harmonic transition-state theory on r²SCAN+rVV10//rev-vdW-DF2 run on the reaction Ir(C2H4)2(Cp)* → Ir(C2H4)(Cp)* + C2H4* on Ir(211) precovered with 7.7 NH per nm², 1.82 nm² cell (remark: the same calculation in rev-vdW-DF2 missed its lab check on clean surfaces' barriers; the barrier may be too high, as the path starts above the reactants' lowest state; DFT didn't follow the whole path; may be too fast, as any rise to the separated fragments isn't counted) finished: log10 γ (reaction probability per gas-phase collision with the surface, no blocking by the layer, 300 °C) = 0.0
harmonic transition-state theory on r²SCAN+rVV10//rev-vdW-DF2 run on HCHO(ads) → HCO(ads) + H(ads) on Mo(110) at a C6H6 precoverage of 1.7 nm⁻², simulation cell of 1.75 nm² in the surface plane (remark: the same calculation in rev-vdW-DF2 missed its lab check on clean surfaces' barriers; any barrier to entering the layer is left out) finished: log10 γ (reaction probability per gas-phase collision with the surface, no blocking by the layer, 300 °C) = 0.0
harmonic transition-state theory on RPBE//rev-vdW-DF2 run on reaction Ru(CH3)Cp(CO)2* → RuCp(CO)2* + CH3* on Ru(0001) precovered with 6.3 CH3 per nm², simulation cell of 1.59 nm² in the surface plane (remark: the layer rearranges into a higher form than its reference, and a lower one may exist; the search may have missed a lower arrangement of the layer; any barrier to entering the layer is left out; may be too fast, as any rise to the separated fragments isn't counted) finished: log10 γ (reaction probability per gas-phase collision with the surface, no blocking by the layer, 300 °C) = -29.9
harmonic transition-state theory on rev-vdW-DF2 run on the reaction Rh(acac)(cod)* → Rh(cod)* + acac* on Rh(211) precovered with 11.2 B per nm², 1.78 nm² cell, acac: acetylacetonate, cod: 1,5-cyclooctadiene (remark: this method missed its lab check on clean surfaces' barriers; may be too fast, as any rise to the separated fragments isn't counted) finished: log10 of the reactive sticking probability at 300 °C = 0.0